According to ωB97M-V/SMD//B3LYP-D4 with no outer waters, [VO(C<sub>2</sub>HO<sub>4</sub>)(C<sub>2</sub>H<sub>2</sub>O<sub>4</sub>)(OH)(H<sub>2</sub>O)<sub>2</sub>]⁺(aq) (distorted octahedral, singlet, ligand bound by 2 carboxyl O, protonated at carboxyl O ×3; ligand, in any protonation state: oxalate) has an IAO partial charge of the most positively charged hydrogen atom of 0.453 e.
According to TASK, P on Si's site near the interface of SiO2 on Si0.75Ge0.25(001) strained to Si (4-coordinated site (all O) in amorphous SiO<sub>2</sub>, 1.1 Å away from interface 1) (remark: one site in one model; the same calculation in HSE06 missed its lab check) has an ε(+1/-1) − E<sub>VBM</sub>, Si<sub>0.75</sub>Ge<sub>0.25</sub> of 0.69 eV.
At the harmonic transition-state theory on r²SCAN+rVV10//rev-vdW-DF2 level, the reaction RuCp2* → Ru(cyclo[CCHCHCHCH])(Cp)* + H* on Ru/Si-terminated CsCl-type RuSi(110) (remark: the same calculation in rev-vdW-DF2 missed its lab check on barriers; the barrier may be too low, as DFT didn't follow the whole path) shows a log10 of the reaction probability per gas-surface collision at 300 °C of -0.5.
At the rev-vdW-DF2 on r²SCAN+rVV10 geometries level, the reaction Ge-S + HCl → Ge-Cl + H-S of one molecule with one Ge-S bond in vitreous GeS<sub>2</sub> (one scissile bond of 2.35 Å selected for a low-lying transition state, with 2 S around the target Ge and 2 Ge around the leaving S, whose other bond is at 83° to it) (remark: the same calculation in r2SCAN+rVV10 missed its lab check on reaction energies; a learned potential made the glass; the attacked bond doesn't fully break) shows an overall reaction energy from the free gas molecule and guest-free glass to the product (negative if downhill) of -0.68 eV.
According to optB88-vdW on rev-vdW-DF2 geometries, an ordered monolayer of the phosphonic acid C8H19O3P (R-PO(OH)2 → RPO3* + H2, R = octyl) on bare Ag(111) substrate (remark: not checked against measurements; a small difference, which magnifies errors) has an energy change per molecule added on taking the packing density from 3.47 to 3.97 per nm² (negative if energy is released) of 0.8 eV and an energy change per molecule added on taking the packing density from 3.97 to 4.63 per nm² (negative if energy is released) of -0.2 eV.
At the rev-vdW-DF2 level, a bilayer of H-MoSTe (Te-Mo-S from the bottom) on H-MoSTe (S-Mo-Te from the bottom) sliding from AbA BaB to AbA CbC stacking (registry given bottom first, anions in caps) (remark: not checked against measurements; sensitive to the choice of valence shells) shows an E<sub>b</sub> per unit area between layers stacked AbA BaB of 24.63 meV/Å², a sliding energy barrier from AbA BaB stacking of 52.03 meV per unit cell, an energy barrier per unit area for sliding out of AbA BaB stacking of 5.379 meV/Å², a sliding barrier height (initial stacking AbA CbC) of 0.25 meV per unit cell and a maximum interlayer shear stress for sliding out of AbA BaB stacking of 941 MPa.
At the HSE06 on r²SCAN geometries level, an O atom (bonded to 1 In and 2 Ga; to 3 Ga without the defect; 3.99 Å from the defect) at interstitial H (charge -1; as a hydroxyl; nearest metals Ga at 2.6 Å, Ga at 2.6 Å, Ga at 2.7 Å, Ga at 2.8 Å and Ga at 3.0 Å) in In-Ga-O in the amorphous phase (In:Ga at. ratio 1:5) (remark: such values missed their lab check; a learned potential made the glass; metals trap two of the electrons, and in HSE06 such forms are almost never as stable as charge +1; includes a lasting rearrangement of the glass) shows a ¹⁷O quadrupolar coupling constant C_Q of 2.48 MHz.
According to r²SCAN on HSE06 geometries, Ni on Al's site in wurtzite AlN (P63mc) (charge -2, spin 1/2, about Cs symmetry, nucleus: Ni with 4 N at 2.06 to 2.18 Å, part of the defect and with the most spin) (remark: transition-metal guests' couplings missed their lab check; the orbital term is left out, and may be large) has a ⁶¹Ni anisotropic hyperfine interaction constant b (A<sub>∥</sub> = a + 2b) of -78.6 MHz.
At the r²SCAN+rVV10 level, a Sn atom (in C8H25N4Sn; bonded to 4 N, and to 2 O of the surface) of reacted Sn(NMe2)4 (turned into C8H25N4Sn (with H from the slab, on Hf and O)) on hydroxylated m-HfO<sub>2</sub>(001) at a bridging OH coverage of 7.6 nm⁻² (surface concentration Γ = 0.95 nm⁻²) (remark: other products may be lower) shows a minimum Sn–N bond length of 2.08 angstrom, a longest Sn–N bond length of 2.26 angstrom, a shortest Sn–O_surf bond distance of 2.13 angstrom, a largest Sn(adsorbate)–O(surface) bond distance of 2.43 angstrom and a Δz above the uppermost heavy atom of the adsorbate-free surface of 1.9 angstrom.
According to PBEsol on r²SCAN+rVV10 geometries, a perovskite (SrZrO<sub>3</sub>)_8 cell with Ga occupying 1 and Ta occupying 1 of the Zr positions (lowest-energy configuration found, zero stress, space group P-1, pseudocubic axes with a ≤ b ≤ c) (remark: this method missed its lab check) has an optical relative permittivity parallel to a of 4.67, a b-axis optical permittivity of 4.69 and a clamped-ion dielectric constant in the c direction of 4.66.
According to r²SCAN, a (V_O + 2H) defect near the interface of orthorhombic HfO<sub>2</sub>(100) on an amorphous SiO<sub>2</sub> layer (within orthorhombic-phase HfO<sub>2</sub> at a distance of 0.7 Å from interface 1) (remark: one site in one model; shallow levels aren't counted; the passivant doesn't stay bonded at the defect; a charge that is stable in HSE06 wasn't tried in r2SCAN; its depth differs with its charge) has a stable charge state (E<sub>F</sub> at VBM of orthorhombic HfO<sub>2</sub>) of 4 e and a preferred charge state with E<sub>F</sub> at the bottom of the conduction band of orthorhombic HfO<sub>2</sub> of 0.00 e.
According to HSE06-D3(BJ)//r²SCAN+rVV10 with a CCSD(T) cluster correction, the etch step (*N)3Si(NH2) + HCl(g) → (*N)2SiCl(NH2) + *NH (HCl breaking the Si-N back bond) on β-Si<sub>3</sub>N<sub>4</sub>(10-10) slab capped with 4.5 NH<sub>2</sub>/nm² and 4.5 NH/nm² (1.32 nm² slab model) (remark: r2SCAN+rVV10 missed its lab check on barriers; a higher saddle may lie on the way; a proton is already shared or passed in the adsorbed state; the saddle covers only a later part of the step) has an energy barrier from the adsorbed reactants to the transition state of 2.33 eV.
At the optB86b-vdW level, a bilayer of BiTeCl (Cl-Bi-Te from the bottom) on BiTeCl (Te-Bi-Cl from the bottom) in AbC AcB stacking (registry given bottom first, anions in caps) (remark: not checked against measurements; sensitive to the choice of valence shells) shows an interlayer distance between facing atomic planes of 2.677 angstrom.
According to r²SCAN, an O atom (bonded to 2 In and 1 Ga; 3.43 Å from the defect) at an O vacancy holding one H (charge -1; as H on metal; the missing O was bonded to 2 In and 1 Ga; nearest metals In at 1.6 Å, In at 2.1 Å, Ga at 2.4 Å, Zn at 3.6 Å and In at 3.9 Å) in amorphous multicomponent oxide with In, Ga and Zn cations in a mole ratio of 10:1:1 (remark: not checked against measurements; a learned potential made the glass; it may ionize in a larger cell; metals trap two of the electrons, and in HSE06 such forms are almost never as stable as charge +1; without the cell's charged background, about 0.2 eV higher per unit of positive charge; with the core hole its sign may differ) has an O 1s BE shift (initial state only) vs. mean O BE of the defect-free film of -0.18 eV and an O 1s BE shift (initial state only, same atom, defective minus pristine) of -0.26 eV.
According to HSE06 on r²SCAN geometries, heavily phosphorus-doped AlN (P63mc, 2.78% of the nitrogen replaced, 1.3×10²¹ dopant atoms/cm³) (neutral dopants in a periodic supercell, undoped r2SCAN lattice parameters, without SOC) (remark: not checked against measurements; the valence band edge is ill-defined) has a theoretical lowest in-gap IB mean energy, E − E<sub>VBM</sub> of 0.34 eV, a theoretical bottom of the lowest impurity band in the gap, above the valence band edge of 0.27 eV, a theoretical lowest in-gap IB top above the VBM of 0.60 eV, an occupancy of the lowest-energy impurity band lying in the gap of 100 %, a P site-projected fraction of the lowest impurity band in the gap of 40 % and a P neighbor projection of the lowest in-gap impurity band of 15 %.
According to HSE, the oxygen vacancy adjacent to the yttrium vacancy (VO–VY) in cubic Y<sub>2</sub>O<sub>3</sub> (Ia-3) (charge 0, spin 1/2, on the Y site with 6 O at a mean 2.28 Å, about C1 symmetry, nucleus: Y with 6 O at 2.21 to 2.36 Å, 2.34 Å from the atom with the most spin) (remark: this charge is never the stable one; the isotropic part lacks core polarization) has an yttrium-89 principal hyperfine coupling closest to zero of 5.99 MHz, an intermediate-magnitude principal value of the ⁸⁹Y hyperfine tensor of 6.20 MHz and a ⁸⁹Y HFC principal value (largest in magnitude) of 6.60 MHz.
At the HSE06//r²SCAN+rVV10 level, Si(111):F (one F atop each top-layer Si atom) at an added F coverage of 5.2 per nm² (A = 1.15 nm² per surface cell) (remark: a rebuilt layer, which a real surface needn't reach; r2SCAN+rVV10 missed its lab check on level shifts) shows an E<sub>VBM</sub> − E<sub>vac</sub> for the upper half of the slab of -7.22 eV and a lowest unoccupied eigenvalue of the upper half of the slab, aligned to the vacuum level of -5.29 eV.
At the CCSD(T)//ωB97X-D3(BJ) level, the gas-phase dissociative ionization e⁻ + RhCp(C2H4) → Rh(C2H4)⁺ + Cp + 2 e⁻ (remark: not checked against measurements; a large triples correction) shows a 0 K thermochemical threshold energy of 10.72 eV.
According to optB88-vdW//rev-vdW-DF2, CH2OH adsorbed on Ru(10-15) precovered with 1.8 (EtCp) per nm² (1.69 nm² cell) (remark: the same calculation in rev-vdW-DF2 missed its lab check on clean surfaces) has a formation energy relative to CH<sub>4</sub>(g), H<sub>2</sub>O(g) and H<sub>2</sub>(g) of 0.69 eV.
At the PBEsol on HSE06 geometries level, a substitutional Tc impurity at the Ga site in wurtzite gallium mononitride (charge +2, spin 1, about C3v symmetry, nucleus: Ga with 4 N at 1.92 to 2.02 Å, 3.24 Å from the atom with the most spin, mean of 6 alike) (remark: the isotropic part lacks core polarization) shows a Fermi contact term for ⁶⁹Ga of 35.6 MHz and a ⁶⁹Ga anisotropic hyperfine parameter b (A∥ = a + 2b) of 3.48 MHz.
According to rev-vdW-DF2, Ru(acac)2 adsorbed on Al-terminated RuAl(100) precovered with 7.4 Al per nm² (1.61 nm² cell, acac: acetylacetonate) (remark: this method missed its lab check on clean surfaces) has an E<sub>form</sub> using solid Ru and CH<sub>4</sub>, H<sub>2</sub>O and H<sub>2</sub> gases as references of 6.40 eV.
According to ωB97M-V/SMD//B3LYP-D4 with no outer waters, the neutral complex [WO(C<sub>2</sub>H<sub>4</sub>NO<sub>2</sub>)(OH)<sub>2</sub>(H<sub>2</sub>O)] in water (distorted octahedral, doublet, ligand bound by 1 amine N and 1 carboxyl O; ligand, in any protonation state: glycinate) has a net atomic charge of tungsten from intrinsic atomic orbitals of 1.89 e, an IAO charge on the glycinate ligand of -0.48 e, an average OH ligand charge (IAO) of -0.46 e, an oxo oxygen partial charge from intrinsic atomic orbital analysis of -0.71 e, an OH2 ligand group charge from intrinsic atomic orbital analysis of 0.21 e and an IAO partial charge of the most positively charged hydrogen atom of 0.448 e.
According to r²SCAN+rVV10, an O atom (in O2; bonded to O, and to C of the surface) of reacted O2 (turned into CH3O2 (with CH3 from the slab, on Si)) on amorphous SiO2 with 2.1 OSiMe3 and 2.1 OH per nm² (coverage 0.69 per nm²) (remark: one small patch, and a learned potential made the glass; the surface is metastable, as it has a lower form; other products may be lower) has a d(O–O) of 1.48 angstrom, an O(adsorbate)-C(surface) bond distance of 1.41 angstrom and a Δz above the uppermost heavy atom of the adsorbate-free surface of -1.4 angstrom.
At the r²SCAN+rVV10 level, tetragonal P42/nmc HfO<sub>2</sub> with V substituting 12.5% of the cation sites and N substituting 6.25% of the anion sites (zero external stress, random alloy modelled by one Hf<sub>28</sub>V<sub>4</sub>O<sub>60</sub>N<sub>4</sub> SQS) (remark: not checked against measurements; the tetragonal cell is distorted, and is tetragonal only on average) shows a B<sub>H</sub> of 187 GPa and a G<sub>VRH</sub> of 54 GPa.